Computed values

At the PET-MAD-S 1.6 (machine-learned potential) level, Ti4AlC2Se (P-6m2) shows a volume per atom of 13.7 Å^3/atom.
At the r2SCAN+rVV10 level, Pd1 Si2 Zr2 (#71) (at 6 GPa) shows a DOS within ~0.2 eV of EF of 0.546 states/eV per atom.
At the LDA level, Ge2 Mo1 Si2 Ti1 (#22) shows a DOS within ~0.2 eV of EF of 0.415 states/eV per atom.
At the BEEF-vdW level, Cu1 Ni2 Ru3 (#99) (on the lattice of Co3Ni2Cu) shows a DOS within ~0.2 eV of EF of 1.136 states/eV per atom.